First-principles data

Calculations on a defect pair of substitutional silicon on the gallium site and a fluorine interstitial defect (Si$_\text{Ga}$–F$_\text{i}$) in IGZO [P2/m, monoclinic] (ordered mixed crystal) with DFT-HSE06 (remark: Si_Ga–F_i(+2) can rearrange into a lower defect; Si_Ga–F_i can rearrange into a lower defect; the host may rearrange around Si_Ga–F_i(+2); F_i(+1) can rearrange into a lower defect; F_i can rearrange into a lower defect) yield a binding energy (positive if they attract) (Si_Ga(+1) + F_i(+1) → Si_Ga–F_i(+2)) of -0.27 eV.
With DFT-HSE06, we obtain for S on C's site next to S on C's site in 4H-SiC [P63mc] a binding energy (positive if they attract) (Fermi level at the conduction band's bottom) of 0.09 eV and a binding energy (positive if they attract) (between neutral defects) of 0.09 eV.